[r²SCAN + spin-orbit coupling] Hg2P2O7·2H2O [P-1]: spin-orbit-induced spin splitting in the valence band = 0.00 meV, valence-band spin-splitting coefficient α = 0.00 eV Å, SOC-induced conduction-band spin splitting = 0.00 meV, coefficient α of the linear-in-k spin splitting in the conduction band = 0.00 eV Å
[HSE06] BaLiRb2Br5 [Cmc21]: computed direct band gap = 5.47 eV, computed E_gap with SO coupling = 5.31 eV, computed lowest direct energy gap with spin–orbit effects = 5.34 eV
[r²SCAN] Pt3PdBa2Sb4 [P-4m2]: Drude plasma frequency = 4.00 eV, root mean square (RMS) electron velocity on the Fermi surface = 5.30 ×10⁵ m/s, ρλ = 18.0 ×10⁻¹⁶ Ω m², minimum plasma frequency = 2.39 eV, max. plasma freq. = 4.60 eV, resistivity × MFP along the best axis = 13.6 ×10⁻¹⁶ Ω m²
[r²SCAN] Sn3Ti12Hf [Pmmm]: total magnetic moment per atom = 0.00 μB per atom
[r²SCAN] Ga6Au3La2 [P-62m]: EFG Vzz (La) = -4.83 ×10²¹ V/m², EFG asymmetry (La) = 0.00, La quadrupolar coupling constant CQ (absolute value) = 24.1 MHz, highest ν_NQR(La) = 5.16 MHz
[r²SCAN] SrCoPH [P4/nmm]: imaginary dielectric function ε2 (interband only) at 0.5 eV = 6.7, imaginary dielectric function ε2 (interband only) at 0.75 eV = 2.7, imaginary dielectric function ε2 (interband only) at 1 eV = 3.7, imaginary dielectric function ε2 (interband only) at 1.25 eV = 9.5, imaginary dielectric function ε2 (interband only) at 1.5 eV = 9.2, imaginary dielectric function ε2 (interband only) at 2 eV = 8.1
[r²SCAN + spin-orbit coupling] InHgLiF6 [P42nm]: r2SCAN band gap with spin-orbit coupling = 2.88 eV
[HSE06] CoK2Cl2F2 [C2/m]: maximum absolute site-projected moment within Co spheres = 2.55 Bohr magnetons
[r²SCAN] Y2AlS [Cmcm]: Y 4d contribution to N(EF) in states per eV per Y atom = 0.70, Al 3p contribution to N(EF) in states per eV per Al atom = 0.46, S 3p contribution to N(EF) in states per eV per S atom = 0.047
[r²SCAN] Ba6Au3Sb [P21/m]: average atomic basin volume of barium from Bader analysis = 35.7 Å3, average atomic basin volume of gold from Bader analysis = 50.6 Å3, average atomic basin volume of antimony from Bader analysis = 58.4 Å3
[r²SCAN+U] ZnCr2O6 [C2/m]: average atomic basin volume of zinc from Bader analysis = 9.3 Å3, average atomic basin volume of chromium from Bader analysis = 7.2 Å3, average atomic basin volume of oxygen from Bader analysis = 14.4 Å3
[r²SCAN] Rh4Ni5Mn [C2/m]: ρλ figure of merit along the worst transport axis = 12.1 ×10⁻¹⁶ Ω m², current spin polarization = 27 %
[r²SCAN+rVV10] Bi3InS6 [P21/m]: volume = 24.6 Å3/atom
[r²SCAN] Be8CoTi3 [R3m]: magnetization = 0.28 T, spin polarization at the Fermi level = -45 %
[r²SCAN] FrCm(SeO4)2 [P-3]: Cm 6d orbital occupancy per atom = 1.1, center of gravity of occupied Cm 6d states relative to the valence band edge Ev = -3.78 eV, Cm 5f orbital occupancy per atom = 7.1, center of gravity of occupied Cm 5f states relative to the valence band edge Ev = -0.59 eV, 4p-projected electron count per Se site in the occupied bands = 1.4, mean energy of the filled selenium 4p states measured from the valence band edge = -5.75 eV
[HSE06] Ni3Hf3As4 [I-43d]: computed direct band gap = 1.37 eV, computed E_gap with SO coupling = 1.19 eV, computed lowest direct energy gap with spin–orbit effects = 1.33 eV
[r²SCAN+rVV10] C10H8Br2N2Pb [C2/c]: computed VBM–CBM gap = 2.02 eV
[r²SCAN] InRbSiO4 [P31c]: volume = 17.2 Å3/atom
[r²SCAN] KZn4P3O12 [Pccn]: E above hull = 0.0 meV per atom, atomisation energy per atom = 4.76 eV per atom, mass density = 3.58 g/cm³
[r²SCAN+rVV10] MnY6As2 [P-62m]: Drude plasma frequency = 1.72 eV, root mean square (RMS) electron velocity on the Fermi surface = 3.07 ×10⁵ m/s, ρλ = 52.3 ×10⁻¹⁶ Ω m², minimum plasma frequency = 1.36 eV, max. plasma freq. = 2.28 eV, resistivity × MFP along the best axis = 29.7 ×10⁻¹⁶ Ω m²
[r²SCAN] Zn2Tl3F7 [I4/mmm]: computed VBM–CBM gap = 4.17 eV
[r²SCAN] K2Sr(SO4)2 [R-3m]: shortest S–O distance = 1.48 Å, shortest Sr–O distance = 2.60 Å, shortest K–O distance = 2.71 Å
[r²SCAN] Zn2AuZr3 [P4/mmm]: imaginary dielectric function ε2 (interband only) at 3 eV = 12, imaginary dielectric function ε2 (interband only) at 5 eV = 7.8
[r²SCAN] Hf3Co8Ni [R3m]: volume = 13.1 Å3/atom